Calculated properties

Task: estimate the rev-vdW-DF2 result for HI adsorbed on Al-terminated RuAl(100) precovered with 5.6 I per nm² (1.07 nm² cell) (remark: an adsorbed state may be short-lived).
Answer: closest I(ads)–Al(surf) contact 2.94 Å and I–H bond distance in the adsorbate 1.67 Å